- Nb-Ir-Zn compound NbIr6Zn5 (Cmmm): r²SCAN mean Nb Bader volume 11.0 Å3, mean Ir Bader volume 18.0 Å3, mean Zn Bader volume 9.7 Å3
- cesium thallium vanadium sulfide (CsTlVS3) (P-1): r2SCAN+rVV10 m_e* (10° from [1−1−1]) 2.0 m₀, m_e* (18° from [1−11]) 4.3 m₀, m_e* (16° from [110]) 7.4 m₀
- Gd2GeB2O8 (Pbcn): r²SCAN average on-site plus induced spin moment μ_s per Gd 7 μB
- osmium disilicide (Cmce): r²SCAN E_f -0.48 eV atom⁻¹; vs expt.: formation enthalpy -24.6 kcal/mol (298 K)
- potassium cobalt oxide (K3CoO3) (P63/m): r2SCAN+U shifted to the HSE06 gap ordinary refractive index at 589 nm 1.81, n_c(589 nm) 1.59
- barium technetium oxide (Ba4Tc3O10) (I4/mmm): r²SCAN conduction-band effective mass 0.41 m₀
- Sc-Zr-Bi compound Sc5Zr5Bi6 (Amm2): r²SCAN mean net atomic charge of Sc from Bader analysis 1.33 e, mean net atomic charge of Zr from Bader analysis 0.85 e, mean net atomic charge of Bi from Bader analysis -1.81 e
- La-Pd-Bi compound La2Pd9Bi (P4/mmm): r²SCAN density of states at the Fermi level 0.25 per eV per atom
- mercury neptunium vanadium iodide (HgNpVI6) (P312): HSE maximum absolute local magnetic moment on Np (atomic-sphere integration) 3.23 μB, maximum absolute local magnetic moment on V (atomic-sphere integration) 2.66 μB
- ordered Hf0.5Zr1.5Zn (P4/mmm): r²SCAN 11 component of the elastic stiffness tensor in Voigt notation 159 GPa, 12 component of the elastic stiffness tensor in Voigt notation 60.3 GPa, 13 component of the elastic stiffness tensor in Voigt notation 100 GPa, 33 component of the elastic stiffness tensor in Voigt notation 117 GPa, 44 component of the elastic stiffness tensor in Voigt notation 78.7 GPa, 66 component of the elastic stiffness tensor in Voigt notation 44.8 GPa
- magnesium nickel ruthenium germanide (Mg2NiRuGe2) (Ibam): r²SCAN (remark: metallic, and in good metals electrons carry most of the heat) B/G 2.25, longitudinal sound velocity 5.20 km/s, transverse sound velocity 2.75 km/s, Debye sound velocity v_D 3.07 km/s, Debye temperature 360 K, minimum lattice contribution to the thermal conductivity 0.92 W/mK
- Y-Ir-Sn compound Y5Ir4Sn (P4/mmm): r²SCAN per-atom electron population of the occupied Sn(5p) states 2.8, E_F-referenced center of mass of the occupied Sn 5p partial DOS -2.46 eV